DFT results

Formula & Symmetry & Case & Theory & Result \\
\hline
ordered Ge$_{0.3125}$Si$_{0.6875}$ & Pm & +2% biaxial strain in the (010) plane & DFT (PBE) & V/N 22.0 Å^3/atom \\
SrCu$_2$S$_2$ & I4/mmm & - & AM05 & lowest ω$_{opt}$(Γ) (< 0 if imaginary) 79.33 cm^-1 \\
ScY$_2$AlO$_6$ & Cm & - & MACE-MPA-0 (machine-learned potential) & bulk modulus B$_0$ 85 GPa \\
Ga$_3$PAs$_2$ & P3m1 & - & revPBE & lowest ω$_{opt}$(Γ) (< 0 if imaginary) 56.60 cm^-1 \\
SnSiGe2 & Fmm2 & +3% biaxial strain in the (001) plane, other dimensions held & optB88-vdW & DOS within ~0.2 eV of E$_F$ 0.085 states/eV per atom; elastic strain energy 16.74 meV/atom; average in-plane stress (tensile positive) 2.939 GPa \\
Na2MgHg & P63/mmc & - & DFT-LDA & elastic stiffness c33 33.49 GPa; elastic stiffness c44 7.77 GPa \\
B$_2$NP & P3m1 & - & r2SCAN meta-GGA & calculated E$_g$ 0.64 eV \\
GeSb$_2$Se$_4$ & R3m & - & r2SCAN+rVV10 & ρ 5.775 g/cm3; average distance from each atom to its closest neighbor 2.768 Å; a-axis length 3.987 Å; c 39.60 Å; d$_{avg}$ (Se site to first-shell neighbours) 2.893 Å \\
Pt2Pd3Ge2Si3 & P3m1 & at 2.5 GPa & r2SCAN meta-GGA & V/N 16.6 Å^3/atom \\
ordered FeSe$_{0.5}$Te$_{0.5}$ & P4mm & -2.4% biaxial strain in the (001) plane & r2SCAN+rVV10 & calculated E$_g$ 0.00 eV \\
Ga$_3$Al$_2$N$_2$As$_3$ & R3m & -2.25% uniaxial strain along [0001] & DFT (PBE) & a-axis length 3.731 Å; c 45.18 Å; ρ 4.718 g/cm3; average distance from each atom to its closest neighbor 2.183 Å; minimum first-shell coordination distance d$_{min}$ of Al 2.197 Å; maximum first-shell bond length around aluminum 2.420 Å \\
KLiBi$_2$O$_6$ & R32 & - & DFT (PBEsol) & calculated lowest direct band-gap energy E$_{dir}$ 0.270 eV \\